First-principles data

α-alumina, point defect Moᵢ, charge +2, spin 1, about S6 symmetry, nucleus: Al with 6 O at 1.79 to 2.13 Å, 2.3 Å from the atom with the most spin, mean of 2 alike | r²SCAN on HSE06 geometries (remark: the isotropic part lacks core polarization) | ²⁷Al isotropic hyperfine coupling constant -24.5 MHz | ²⁷Al anisotropic hyperfine constant b (A∥ = a + 2b) 0.28 MHz
wurtzite AlN (P63mc), S on N's site next to Ti on Al's site, charge 0, spin 1, about C3v symmetry, nucleus: Al with 3 N at 1.85 to 1.87 Å and 1 S at 2.20 Å, 3.76 Å from the atom with the most spin, mean of 3 alike | HSE06 hybrid DFT (remark: the isotropic part lacks core polarization) | ²⁷Al isotropic hyperfine coupling constant 11.0 MHz | ²⁷Al anisotropic hyperfine constant b (A∥ = a + 2b) 1.08 MHz